DFT results

tetragonal PdAg (space group I4₁/amd) | r2SCAN | nearest neighbours (Ag–Ag) 2.83 Å | nearest neighbours (Pd–Pd) 2.83 Å
WMo2 (space group P-3m1) | r2SCAN | nearest neighbours (Mo–Mo) 2.73 Å | nearest neighbours (W–W) 2.73 Å